[PET-OMat-S (machine-learned potential)] V2CoPd9 [P4/mmm]: lowest Γ-point phonon frequency excluding acoustic modes (imaginary reported as negative) = 77.76 cm^-1
[MACE-MPA-0 (machine-learned potential)] Cu3 Pd1 Sr4 [Pmm2]: lowest Γ-point phonon frequency excluding acoustic modes (imaginary reported as negative) = 46.24 cm^-1
[HSE06] Al1 B1 Mn1 [C2/m]: lowest Γ-point phonon frequency excluding acoustic modes (imaginary reported as negative) = 273.4 cm^-1
[MACE-MPA-0 (machine-learned potential)] Ag7 La1 O12 [Im-3]: lowest Γ-point phonon frequency excluding acoustic modes (imaginary reported as negative) = 75.64 cm^-1
[PET-OMat-S (machine-learned potential)] Cl6 In2 Na1 Y1 [R3]: lowest Γ-point phonon frequency excluding acoustic modes (imaginary reported as negative) = 32.70 cm^-1
[EAM (force field)] TiW2Cu [P4mm] (remark: doubtful: it relaxed to a cell whose proportions differ from the given one's by over 8%): lowest Γ-point phonon frequency excluding acoustic modes (imaginary reported as negative) = 130.1 cm^-1
[PET-OMat-S (machine-learned potential)] Bi2 Hf3 P2 Zr1 [P3m1]: lowest Γ-point phonon frequency excluding acoustic modes (imaginary reported as negative) = 62.13 cm^-1
[PBEsol] Cd1 Fe1 Pt2 [P4/mmm]: lowest Γ-point phonon frequency excluding acoustic modes (imaginary reported as negative) = 81.97 cm^-1
[PBEsol] VCu2 [Immm]: lowest Γ-point phonon frequency excluding acoustic modes (imaginary reported as negative) = 131.2 cm^-1
[HSE06] Ti7InN2 [Fm-3m]: lowest Γ-point phonon frequency excluding acoustic modes (imaginary reported as negative) = 113.3 cm^-1
[PBEsol] Gd6 Ge1 Se2 Te3 [C2/m] (remark: not the ground state): lowest Γ-point phonon frequency excluding acoustic modes (imaginary reported as negative) = 60.98 cm^-1
[r2SCAN] Al3 Ba1 Mg1 [I-4m2]: lowest Γ-point phonon frequency excluding acoustic modes (imaginary reported as negative) = 109.9 cm^-1